DFT results

- rubidium barium bromide RbBaBr3 (space group Pmmn, No. 59), Sr on the Rb site, 1 in 6: LDA (remark: doubtful: it includes the strain energy of another functional's geometry) substitution energy 0.5 eV
- lanthanum indium germanide La3In4Ge (space group I4/mcm, No. 140), neutral Ge vacancy, 32-atom cell, from the pure elements: r²SCAN E_form 1.0 eV
- silver antimonide AgSb3 (space group R-3m, No. 166), neutral interstitial N, 52-atom cell, Sb-rich: r²SCAN E_form 1.9 eV
- Fe5Rh, (100) film, about 13 Å thick, with Os for the outermost Fe: HSE06 near-Fermi-level density of states (DOS, window half-width ≈ 0.2 eV) 0.460 states/eV per atom, spin polarization near EF -12.99 %, largest atomic spin magnetic moment 3.157 μB
- tantalum tetrachloride (TaCl4) (space group C2/m, No. 12), neutral Cl vacancy (site 3 of 3), 40-atom cell: r²SCAN net spin magnetization integrated over the cell 1 μB, largest atomic spin magnetic moment 0.307 μB
- WMoS2Te2 (space group P-3m1, No. 164), neutral native Te interstitial, 48-atom cell, from the pure elements: HSE06 (remark: doubtful: it includes the strain energy of another functional's geometry) E_form 2.7 eV
- tetragonal perovskite PTO, Sb on the Pb site, 1 in 8: HSE06 (remark: doubtful) calculated max. energy gap near EF 2.630 eV, net spin magnetization integrated over the cell 0.999 μB
- Fe5B2Si (space group Fmmm, No. 69), Pb on the Fe site (4-fold site), 1 in 20: HSE06 (remark: doubtful) substitution energy 6.0 eV
- La3LuO6 (space group R-3), S substituting for O (site 1 of 2), 1 in 24: SCAN+rVV10 calculated max. energy gap near EF 3.843 eV, calculated energy separation between the highest filled and lowest empty states 3.843 eV
- intermetallic Zr3Ag5, (110)-oriented slab, about 7 Å thick: r²SCAN near-Fermi-level density of states (DOS, window half-width ≈ 0.2 eV) 0.719 states/eV per atom
- Nb2Co (space group I4/mcm), (101) surface, 3.8 Å film: PBEsol near-Fermi-level density of states (DOS, window half-width ≈ 0.2 eV) 1.300 states/eV per atom
- vanadium nickel silicide VNi6Si (space group P4/mmm, No. 123), Pt on the Ni site (next to 8 Ni and 4 Si), 4.17% Pt: r²SCAN cell parameter a 3.512 Å, lattice constant c 7.026 Å, average bond length at the dopant site (12 nearest neighbors) 2.538 Å, relative change in volume per atom 1.861 %
- rhombohedral potassium niobate (space group R3m, No. 160), Zn on the Nb site, 1 in 7: r²SCAN net spin magnetization integrated over the cell 3 μB, largest atomic spin magnetic moment 0.210 μB
- Al4AsP3 (space group Pm-3m, No. 221): PBEsol compression modulus 104 GPa
- intermetallic WPt6In (space group P4/mmm, No. 123), Sn on the In site, 1 in 4: SevenNet-l3i5 (machine-learned potential) substitution energy 0.3 eV
- Sn3Ge8Si (space group Pmm2, No. 25), In on the Sn site (next to 2 Si and 2 Sn), 1 in 12: LDA calculated energy separation between the highest filled and lowest empty states 0.000 eV
- strontium calcium copper oxide SrCaCu2O4 (space group I4/mmm, No. 139): r2SCAN+D4 (remark: doubtful: it includes the strain energy of another functional's geometry) mixing energy relative to SrCuO2 and CaCuO2 in the P4/mmm structure 18.68 meV atom⁻¹
- Cd2SnGeAs4 (space group I-4), (100) surface, 9.0 Å film: PET-OMAD-S (machine-learned potential) specific surface energy 0.6 J/m²
- intermetallic Ta3Mo (space group Pmma, No. 51), (001) surface, 9.2 Å film: r2SCAN+SOC vacuum work function 4.9 eV
- lanthanum platinum antimonide LaPt3Sb (space group I4mm, No. 107), (100) surface, 12.5 Å film: HSE06 calculated energy gap 0.0 eV
- calcium palladium phosphide CaPd4P2 (space group P42/mnm, No. 136): HISS calculated energy gap 0.0 eV
- K4Cu2AsSb (space group Amm2, No. 38): PET-OMat-S (machine-learned potential) compression modulus 20 GPa
- scandium hafnium nitride Sc5HfN6 (space group C2/m, No. 12): HSE03 calculated energy gap 0.0 eV
- AlGeO3 (space group P-31m, No. 162), (10-10) surface, 8.4 Å film: MS-PBEl ionization potential (IP) 6.6 eV